Formula  Symmetry  System  Method  Remark  Result
bare Ru(0001) surface  -  reaction SiMe3(NEt2) → C7H18NSi* + H* (by C-H scission; SiMe3(NEt2) = (diethylamino)trimethylsilane), in-plane cell area 1.01 nm²  rev-vdW-DF2//r2SCAN+rVV10  not checked against measurements  reaction energy (from the separated reactants to the adsorbed products, with the surface annealed) -1.62 eV
Ga DB (Sb_2O back-bonded) near Al₂O₃/GaSb(001) with Ga termination  -  0.2 Å into the GaSb from interface 1, the upper cation-terminated (001) face of GaSb against Al2O3, total charge 0, reaction: Ga• + H2 → Ga-H + H  HISS  one path at one site in one model; the released atom ends up bonded, not free; the products have a lower arrangement; not checked against measurements  energy of the final state relative to the neutral dangling bond alone and H2 in the gas 0.53 eV
gas-phase reaction SnMe3(NMe2) → SnHMe3 + MeN=CH2  -  -  PBE0-D3(BJ)  not checked against measurements  activation enthalpy at 298 K (one step) 245.6 kJ/mol; activation entropy at 298 K and 1 bar (one step) -7 J/(mol K)
In-Ga-Zn oxide (amorphous, 3:1:2 metal atomic ratio)  -  Ga atom (bonded to 5 O; 3.14 Å from the defect) at interstitial H (charge -1; as H on metal; nearest metals Zn at 1.6 Å, Zn at 1.7 Å, Ga at 3.1 Å, In at 3.3 Å and In at 3.3 Å)  DFT (r2SCAN)  such values missed their lab check; a learned potential made the glass; usually not the lowest form at this charge  quadrupole coupling C_Q of ⁷¹Ga -22.7 MHz; field-gradient asymmetry η 0.89
amorphous InGaZnO4 with 6.9 OH per nm²  -  intact adsorbed BCl3, coverage 0.86 per nm²  r2SCAN on r2SCAN+rVV10 geometries  one small patch, and a learned potential made the glass; the surface is metastable, as it has a lower form; a bond of the surface opens  shift of the vacuum level by the adsorbate (relative to the adsorbate-free surface) 0.48 eV
K₄P₃  Cmcm, no. 63  relaxed using the r2SCAN functional, a the shortest axis and c the longest  hybrid DFT (HSE06)  without dispersion, so weakly bound layers or chains may lie too far apart  product ρλ of resistivity and mean free path (constant mean free path, along a) 28.8 ×10⁻¹⁶ Ω m²; product ρλ of resistivity and mean free path (constant mean free path, along b) 1660 ×10⁻¹⁶ Ω m²; product ρλ of resistivity and mean free path (constant mean free path, along c) 272 ×10⁻¹⁶ Ω m²; product ρλ of resistivity and mean free path (constant mean free path, from the conductivity's mean over directions) 76.9 ×10⁻¹⁶ Ω m²
Si0.5Ge0.5(100)-(2×1), with one F on each dimer atom  -  etch step (*Ge)(*GeF)(*Si)SiF + F(g) → (*Ge)(*Si)SiF2 + *GeF• (F• breaking the Si-Ge dimer bond, from the Si side), at a site where one Si atom starts bonded to F at 1.59, Si at 2.36, Ge at 2.39, Ge at 2.47 Å, 1.22 nm² cell  HSE06-D3(BJ)//r2SCAN+rVV10 with a ωB97M-V cluster correction  not checked against measurements; one random arrangement of the alloy  reaction energy (from the separated reactants to the product) -4.50 eV
NH3 adsorbed on Ir(111) precovered with 13.6 F per nm²  -  1.03 nm² cell  r2SCAN+rVV10//rev-vdW-DF2  the same calculation in rev-vdW-DF2 missed its lab check on clean surfaces  adsorption energy (negative if bound) -3.42 eV; change in adsorption energy from the clean surface (positive if weaker) -1.94 eV
near-interfacial V_O in an amorphous Al₂O₃/InGa₃Zn₂O₈ bilayer, both layers amorphous  -  at a depth of 4.0 Å in amorphous InGa₃Zn₂O₈ from interface 1, with 2 Ga and 1 In nearest neighbors  hybrid DFT (HSE06)  one site in one model; the glass itself may hold the carrier; a nearby site is lower; a lower state of another sort isn't counted; not converged with the cell's size; a lower structure may be missing; this method missed its lab check; includes rebonding  mass-weighted displacement ΔQ between the charge states (+2/0) 14.8 amu^½ Å
atomic N adsorbed on amorphous SiO2 with 4.1 Si-CH3 per nm²  -  coverage 0.69 per nm²  r2SCAN+rVV10  not checked against measurements; one small patch, and a learned potential made the glass; at best metastable, as a reacted form is lower in r2SCAN+rVV10; a bond of the surface opens  adsorption energy (negative if bound) -0.88 eV; adsorption energy (against half a free N2 molecule) 3.91 eV
gaseous Ti(C16H34N2O2)(OiPr)2 (C16H34N2O2 has SMILES CN(CCN(C)CC([O-])C(C)(C)C)CC([O-])C(C)(C)C)  -  from the crystal with space group P-1, 2 formula units per primitive cell  rev-vdW-DF2  -  dipole moment 4.37 D; mean Ti-O bond length 1.882 Å; mean Ti-N bond length 2.359 Å
the gas-phase dissociative electron attachment e⁻ + SnH2 → SnH + H⁻  -  -  r2SCAN-D4//ωB97X-D3(BJ)  not checked against measurements  thermochemical threshold energy at 0 K 1.84 eV